First-principles data

the transition structure for PtH(CH₃O)(CH₃)₂(CO) formation from Pt(CH₃)₂(CO) and CH₃OH by gas-phase oxidative addition (singlet pathway) was studied in ωB97X-D3(BJ), where its O-H distance (breaking bond) equals 1.71 Å, its O-H Mayer bond order (breaking bond) equals 0.20, its Pt-O distance (forming bond) equals 2.08 Å, its Pt-O Mayer bond order (forming bond) equals 0.52, its Pt-H distance (forming bond) equals 1.54 Å and its Pt-H Mayer bond order (forming bond) equals 0.81.